Simulation summary

| formula | space group | theory | result |
|---|---|---|---|
| KInGa2Cl8 | P-3m1 | r2SCAN+rVV10 | electron effective mass mn* (density of states) 0.84 m_0; NC (300 K) 1.9e+19 cm⁻³; energy distance from the lowest conduction band to the next 0.15 eV; hole effective mass mh* 5.5 m_0; hole DOS effective mass 7.3 m_0; valence band effective density of states Nv at room temperature 5e+20 cm⁻³ |
| Be2Sn2AsP3 | C2 | r2SCAN with spin–orbit coupling | spin-orbit splitting energy Δ0 of the valence band 0.15 eV; energy separation of the spin-split valence bands 4 meV; coefficient α of the SOC-induced valence-band spin splitting 0.37 eV Å; spin-splitting energy ΔE (CB) 3 meV |
| KCrP2S7 | C2 | r²SCAN | band center ε_3p − E_VBM of occupied S states -2.51 eV |
| Ag2Zn2Ga | P4/mbm | r²SCAN | unscreened Drude plasma energy 6.87 eV; minimum unscreened ħω_p over polarizations 6.56 eV; lowest plasmon energy ħω_pl 10.47 eV; plasmonic figure of merit −ε′/ε″ at 633 nm 1.7; solar-weighted absorptance of an optically thick sample 17 %; daylight transmittance of a 10 nm film 17 % |
| Ca-La-Al compound CaLa3Al8 | R3m | r²SCAN | formation energy -0.49 eV atom⁻¹ |
| CuAgIn | Ima2 | r²SCAN | zz component of the In electric-field-gradient tensor in its principal axis system -10.0 ×10²¹ V/m²; asymmetry parameter η of the In EFG tensor 0.39; magnitude of the In quadrupole coupling constant 187 MHz; highest zero-field quadrupole resonance frequency of the In nuclei 30.8 MHz |
| Rb3AgF7 (rubidium silver fluoride) | P4/mbm | r²SCAN | maximum sphere-projected spin moment 0.40 μB; total energy of the lowest non-AM ordering minus that of the lowest AM ordering -0.7 meV per magnetic atom |
| EuAlH5 (europium aluminum hydride) | P212121 | r²SCAN | V/N 10.0 Å^3/atom |